* Sn-substituted GaN (P63mc, N-site dopant fraction 1.39%, dopant density 6.1×10²⁰ cm⁻³), neutral dopants arranged periodically, fixed undoped r2SCAN cell, without spin-orbit interaction: LAK on r2SCAN geometries (remark: not checked against measurements) calculated mean energy of the second-lowest minority-spin Sn p level in the gap (above the valence band edge) 1.79 eV, calculated bottom of the second-lowest minority-spin Sn p level in the gap (above the valence band edge) 1.73 eV, calculated top of the second-lowest minority-spin Sn p level in the gap (above the valence band edge) 1.86 eV, filling of the second-lowest minority-spin Sn p level in the gap 50 %, share on Sn of the second-lowest minority-spin Sn p level in the gap 36 %
* heavily tin-doped GaN (P63mc, 2.78% of the nitrogen replaced, 1.2×10²¹ dopant atoms/cm³), neutral dopants arranged periodically, fixed undoped r2SCAN cell, without spin-orbit interaction: TASK on r2SCAN geometries (remark: not checked against measurements) calculated mean energy of the second-lowest minority-spin Sn p level in the gap (above the valence band edge) 2.10 eV, calculated bottom of the second-lowest minority-spin Sn p level in the gap (above the valence band edge) 1.93 eV, calculated top of the second-lowest minority-spin Sn p level in the gap (above the valence band edge) 2.35 eV, filling of the second-lowest minority-spin Sn p level in the gap 31 %, share on Sn of the second-lowest minority-spin Sn p level in the gap 35 %